Simulation summary

thermal ALD of Ru on Ru(0001) using Ru(TMM)(p-cymene) followed by O3, doses: 10 Pa for 2 s then 100 Pa for 10 s, with 5 s purges, cymene: p-cymene, tmm: trimethylenemethane by a mean-field microkinetic model on r2SCAN+rVV10//rev-vdW-DF2 (worse than guessing on published processes) (remark: this model missed its lab check; the model has no sink for the precursor's carbon, so any that stays limits growth; self-limited growth, with solid RuO2 favoured) => net Ru loading per cycle at T = 300 °C 1.1 atoms/nm²
thermal ALD of RuSi on Ru/Si-terminated CsCl-type RuSi(110) from RuF5, then SiH2I2, doses: 10 Pa for 2 s then 100 Pa for 10 s, with 5 s purges by a mean-field microkinetic model on optB88-vdW//rev-vdW-DF2 (worse than guessing on published processes) (remark: this model missed its lab check; some by-products' volatility is assumed; saturation is unsure, as dense layers rebuild the surface; self-limited growth, off the film's composition; the amount may depend on the film's assumed reach; the outcome rests on a by-product's vapour pressure, which is very unsure) => net Ru loading per cycle at T = 200 °C 18 atoms/nm², net Si loading per cycle at T = 200 °C 26 atoms/nm²